DFT results

- tungsten diselenide (WSe₂), two-dimensional crystal: r²SCAN electron affinity 3.6 eV